Calculated properties

Calculations on HfTiN2S (space group I4mm) (+1% biaxial strain in the (001) plane) with AM05 yield a mean atomic volume of 18.3 Å³ per atom.
Calculations on CsTlPb2Cl6 (space group R3) with PET-MAD-S 1.6 (machine-learned potential) yield a lowest q = 0 optical phonon frequency ν_opt (minus sign if imaginary) of 30.28 cm^-1.
Experiment gives unstrained CdAl2S4 (tetragonal, I-4) a band gap of 4.2 eV (approximate). Calculations on tetragonal cadmium thioaluminate (CdAl₂S₄) (space group P4̄2m) (on the lattice of MgAl2S4) with HSE06 yield a computed bandgap energy of 3.65 eV.
With r²SCAN, we obtain for trigonal AlNi₂Si₂ (space group P3̄m1) a mean atomic volume of 12.5 Å³ per atom.
Calculations on hexagonal Ni₆BSi₂ (space group P6̄2m) with GGA-PBEsol yield a formation energy per atom of -0.55 eV atom⁻¹.
Calculations on monoclinic Sr₃Ra₃SO₅ (space group Cm) with PET-MAD-S 1.6+D3(BJ) (machine-learned potential) yield a mean atomic volume of 22.6 Å³ per atom.
With GGA-PBEsol, we obtain for In2Ga2AlN5 (space group Imm2) a mean atomic volume of 12.7 Å³ per atom.
Calculations on monoclinic Ba₂CN₂BrCl (space group Cm) with SG4 yield a Hill-averaged shear modulus GH of 11.23 GPa, a VRH Young's modulus of 30.52 GPa, a maximum phonon frequency at Γ (simulation cell) of 2019 cm^-1, an E_mix (ref. Ba₂CN₂Br₂ and Ba₂CN₂Cl₂, both C2/m) of 5.523 meV/atom, an isotropic Poisson ratio (VRH) of 0.359 and a speed of sound (longitudinal, polycrystalline) of 3.542 km/s.
With r²SCAN, we obtain for orthorhombic InSc₃O (space group Pmmm) a mean atomic volume of 18.0 Å³ per atom.
Calculations on Sr2AuO2Br (space group R-3m) with LAK yield a computed bandgap energy of 3.02 eV.
Calculations on orthorhombic ZrTi₃ (space group Cmmm) (on the lattice of Sc3Zr) with PBEsol+DMFT yield a largest persistent d-electron local moment in the paramagnet of 0.537 Bohr magnetons, a max. instantaneous d moment of 1.780 Bohr magnetons and a quasiparticle mass enhancement factor m*/mb of 1.388.
With r2SCAN+D3(BJ), we obtain for α-arsenic telluride (-4.5% uniaxial strain along [001]) a longest center-to-vertex distance in the Te coordination polyhedron of 3.201 Å and a mean ε_trans of 1.158 %.